{"formula": "MgZnO2", "sg": "P3m1", "case": "(11-20) surface, 6.6 Å film", "xc": "rigid-ion Morse (force field)", "surface energy per unit area [J/m2]": 1.27}
{"formula": "(11-20)-oriented Ga2CaAs2 surface", "sg": "R-3m, #166", "case": "6.1 Å slab", "xc": "PBE", "surface energy per unit area [J/m2]": 0.74}
{"formula": "(110)-oriented ZrCrN2 surface", "sg": "P4/mmm, #123", "case": "8.8 Å slab", "xc": "MACE-MPA-0 (machine-learned potential)", "surface energy per unit area [J/m2]": 1.07}
{"formula": "(11-20)-oriented In5P2As3 surface", "sg": "R3m, #160", "case": "4.2 Å slab", "xc": "PBEsol", "surface energy per unit area [J/m2]": 0.49}
{"formula": "(11-20)-oriented Zn2SSe surface", "sg": "P3m1, #156", "case": "7.9 Å slab", "xc": "r2SCAN", "remark": "doubtful: it includes the strain energy of another functional's geometry", "surface energy per unit area [J/m2]": 0.40}
{"formula": "(010)-oriented Rh3LiNa2O6 surface", "sg": "C2/m, #12", "case": "9.4 Å slab", "xc": "r2SCAN", "surface energy per unit area [J/m2]": 2.01}
{"formula": "(100)-oriented Ni3Pt2 surface", "sg": "C2/m, #12", "case": "11.2 Å slab", "xc": "PBE", "surface energy per unit area [J/m2]": 2.05}
{"formula": "(10-10)-oriented Pb3SeTe2 surface", "sg": "P-3m1, #164", "case": "3.9 Å slab", "xc": "LDA", "remark": "doubtful: it includes the strain energy of another functional's geometry", "surface energy per unit area [J/m2]": 0.57}